* Ba2HfFeO6 (space group Fm-3m), neutral Hf-on-Ba antisite, 30-atom cell: r2SCAN meta-GGA mean outward displacement of first-shell atoms from the defect site -0.162 angstrom, maximum change in position of a host atom 1.231 angstrom
* monoclinic Cu₄LaPd₈ (space group C2/m), Va_Pd⁰ defect (14-fold site), periodic cell with 26 atoms: r2SCAN meta-GGA mean outward displacement of first-shell atoms from the defect site -0.015 angstrom, maximum change in position of a host atom 0.188 angstrom